Computed values

AlLaMg₂Pt₄ [R3̄m, rhombohedral]
functional: r2SCAN
orbital-resolved DOS at EF for La 5d (eV⁻¹ per La atom): 0.58
orbital-resolved DOS at EF for La 4f (eV⁻¹ per La atom): 0.096
orbital-resolved DOS at EF for Pt 5d (eV⁻¹ per Pt atom): 0.19
orbital-resolved DOS at EF for Al 3p (eV⁻¹ per Al atom): 0.43

GaKSe₃ [P1, triclinic]
functional: r2SCAN+rVV10
electron effective mass for density of states calculations: 1.9 m0
NC (300 K): 6.3e+19 per cm³
ΔE to next CB: 0.33 eV
effective hole mass: 2.1 m0
hole density-of-states effective mass: 3.0 m0
effective density of states in the valence band at room temperature: 1.3e+20 per cm³

Y2CS [R-3m]
functional: r2SCAN
non-SOC r2SCAN band gap: 0.12 eV

PtSbSi [P2₁/c, monoclinic]
functional: r2SCAN
EFG Vzz (Si): -4.91 ×10²¹ V/m²
η of the EFG at Si: 0.82
EFG Vzz (Sb): -11.3 ×10²¹ V/m²
η of the EFG at Sb: 0.93
absolute value of the nuclear quadrupole coupling constant of antimony: 148 MHz
highest ν_NQR(Sb): 39.6 MHz

Ba₂LaO₁₁V₃ [P2₁/c, monoclinic]
functional: r2SCAN
electron effective mass along [010]: 2.9 m0
me* along c: 9.1 m0

ordered Mg₂.₅Zn₂.₅Pd [Immm, orthorhombic]
functional: r2SCAN
bulk modulus: 75 GPa

scheelite-type KTcO4 [I41/a]
functional: r2SCAN
avg. Bader charge (K): 0.90 e
avg. Bader charge (Tc): 2.62 e
avg. Bader charge (O): -0.88 e

HfN₆Zr₅ [C2/m, monoclinic]
functional: r2SCAN
elastic constant C46: 45.6 GPa

C₁₁H₁₀N₂O₂ [P2₁, monoclinic]
functional: r2SCAN+rVV10
number of 2p electrons per nitrogen atom in filled states: 3.5
occupied N 2p band center relative to the valence band maximum: -5.73 eV

SiZr₈ [I4/mmm, tetragonal]
functional: r2SCAN
CIE L*: 80
a* coordinate in CIELAB color space: 1
CIELAB b*: 2
chroma C*: 2

AgGa₂Zn₅ [I4/mmm, tetragonal]
functional: r2SCAN
ωp: 9.22 eV
root-mean-square Fermi velocity: 13.6 ×10⁵ m/s
ρ·λ: 8.24 ×10⁻¹⁶ Ω m²
minimum plasma frequency: 7.89 eV
highest plasma frequency ωp in any direction: 9.82 eV
best-axis ρλ: 7.41 ×10⁻¹⁶ Ω m²

C₃Ti₂W₂ [C2/m, monoclinic]
functional: r2SCAN
ε″ (interband, 3 eV): 17
ε″ (interband, 5 eV): 12

ScIrAl2 [Cmcm]
functional: r2SCAN
average Bader volume of Sc: 11.4 Å³
average Bader volume of Ir: 36.2 Å³
average Bader volume of Al: 10.6 Å³

Br₅InRb₂ [I4mm, tetragonal]
functional: r2SCAN+rVV10 shifted to the HSE06 gap
ordinary refractive index at 589 nm: 1.82
refractive index along the c axis at 589 nm: 1.74

F₆K₂Th [P6̄2m, hexagonal]
functional: r2SCAN
conduction-band effective mass: 6.60 m0

CInTiV [P3̄m1, trigonal]
functional: r2SCAN
(ρλ)_max (worst transport axis): 73.1 ×10⁻¹⁶ Ω m²